Simulation summary

Ca2IrPtZn (Imm2) by r²SCAN -> shear modulus 39.6 GPa, Young's modulus of elasticity 104 GPa, Poisson's ratio 0.31, ρ 8.64 g/cm³, bulk modulus B 90.0 GPa, universal anisotropy index A^U 0.45